1. bare monoclinic HfO2(001), surface O atom (bonded to 2 Hf, and to B of the adsorbate; 0.1 Å above the adsorbate-free surface's top heavy atom; one of 2 alike) beside reacted BF3 (split into BF2 (on Hf and O) and F (on Hf)), coverage 0.95 per nm²: r²SCAN+rVV10 (remark: the surface is metastable, as it has a lower form; other products may be lower) minimum O–Hf bond length 2.12 Å, max. O-Hf bond distance 2.26 Å, distance from surface O to the bonded B atom of the adsorbate 1.46 Å